DFT results

Au2NiCa8 (C2/m) / r²SCAN / volume-normalised absorption cross-section of a small spherical particle in water over 400–700 nm 54 μm²/μm³ / volume-normalised absorption cross-section of a small spherical particle in water over 700–1350 nm 6.4 μm²/μm³
Sn4AuSb2 (C2/m) / r2SCAN+rVV10 / volume-normalised absorption cross-section of a small spherical particle in water over 400–700 nm 13 μm²/μm³ / volume-normalised absorption cross-section of a small spherical particle in water over 700–1350 nm 4.0 μm²/μm³
Ir6ZrMg5 (Cmmm) / r²SCAN / volume-normalised absorption cross-section of a small spherical particle in water over 400–700 nm 19 μm²/μm³ / volume-normalised absorption cross-section of a small spherical particle in water over 700–1350 nm 7.0 μm²/μm³
Pd10CaP3 (Fm-3m) / r²SCAN / volume-normalised absorption cross-section of a small spherical particle in water over 400–700 nm 21 μm²/μm³ / volume-normalised absorption cross-section of a small spherical particle in water over 700–1350 nm 5.1 μm²/μm³
CuIrYGe2 (I-4m2) / r²SCAN / volume-normalised absorption cross-section of a small spherical particle in water over 400–700 nm 19 μm²/μm³ / volume-normalised absorption cross-section of a small spherical particle in water over 700–1350 nm 7.1 μm²/μm³
Bi4Sr3 (Cmcm) / r2SCAN+rVV10 / volume-normalised absorption cross-section of a small spherical particle in water over 400–700 nm 16 μm²/μm³ / volume-normalised absorption cross-section of a small spherical particle in water over 700–1350 nm 5.0 μm²/μm³
InTi2B2 (Cmmm) / r²SCAN / volume-normalised absorption cross-section of a small spherical particle in water over 400–700 nm 13 μm²/μm³ / volume-normalised absorption cross-section of a small spherical particle in water over 700–1350 nm 5.2 μm²/μm³
Mo6WV (Cmmm) / r²SCAN / volume-normalised absorption cross-section of a small spherical particle in water over 400–700 nm 9.6 μm²/μm³ / volume-normalised absorption cross-section of a small spherical particle in water over 700–1350 nm 4.0 μm²/μm³
Ga3ZnCu (C2/m) / r²SCAN / volume-normalised absorption cross-section of a small spherical particle in water over 400–700 nm 6.6 μm²/μm³ / volume-normalised absorption cross-section of a small spherical particle in water over 700–1350 nm 1.8 μm²/μm³
Sn3Pd2IrMg3 (P-62m) / r²SCAN / volume-normalised absorption cross-section of a small spherical particle in water over 400–700 nm 17 μm²/μm³ / volume-normalised absorption cross-section of a small spherical particle in water over 700–1350 nm 5.0 μm²/μm³
BaAuSi (P-6m2) / r²SCAN / volume-normalised absorption cross-section of a small spherical particle in water over 400–700 nm 34 μm²/μm³ / volume-normalised absorption cross-section of a small spherical particle in water over 700–1350 nm 5.1 μm²/μm³
AgMgY2 (Fm-3m) / r²SCAN / volume-normalised absorption cross-section of a small spherical particle in water over 400–700 nm 23 μm²/μm³ / volume-normalised absorption cross-section of a small spherical particle in water over 700–1350 nm 9.1 μm²/μm³
Al4Pd2IrLa (R-3m) / r²SCAN / volume-normalised absorption cross-section of a small spherical particle in water over 400–700 nm 22 μm²/μm³ / volume-normalised absorption cross-section of a small spherical particle in water over 700–1350 nm 6.3 μm²/μm³
ZnHf3C2 (P6_3/mmc) / r²SCAN / volume-normalised absorption cross-section of a small spherical particle in water over 400–700 nm 18 μm²/μm³ / volume-normalised absorption cross-section of a small spherical particle in water over 700–1350 nm 6.9 μm²/μm³
Hf3Fe2In (P4/mmm) / r²SCAN / volume-normalised absorption cross-section of a small spherical particle in water over 400–700 nm 11 μm²/μm³ / volume-normalised absorption cross-section of a small spherical particle in water over 700–1350 nm 5.4 μm²/μm³
Ir2CoMn (I-4m2) / r²SCAN / volume-normalised absorption cross-section of a small spherical particle in water over 400–700 nm 8.5 μm²/μm³ / volume-normalised absorption cross-section of a small spherical particle in water over 700–1350 nm 3.0 μm²/μm³